Crystal  Symmetry  Case  Method  Density of states within about 0.4 eV of the Fermi energy [states/eV per atom]
Ru2P  Pnma  -1% biaxial strain in the (001) plane  DFT (r2SCAN)  0.802